TASK predicts that V_O–N complex near the a-Al2O3/a-InGaZn4O7 interface (a-InGaZn4O7 side of interface 1, d = 2.2 Å) (remark: one site in one model; the same calculation in HSE06 missed its lab check) has an E(0/-1) − E_V, with E_V of amorphous InGaZn4O7 of 1.10 eV.

HISS gives near-interface N_O in an a-HfO2/a-InGaZn4O7 stack (a-InGaZn4O7 side of interface 1, d = 0.5 Å) (remark: one site in one model; its depth differs with its charge; the same calculation in HSE06 missed its lab check) an E(+2/+1) − E_V, with E_V of amorphous InGaZn4O7 of 2.23 eV.